Compound	Symmetry	Case	Theory	E_bind (single H interstitial) [eV]	Relaxation volume Ω_rel of an interstitial hydrogen atom [Å^3]	Total magnetic moment of the cell with one extra H atom relative to the pristine cell [Bohr magnetons]
Ti₂₄Li₁₁N₃₆	P2/m, No. 10	point defect Hᵢ	r2SCAN	2.06	0.9	0.00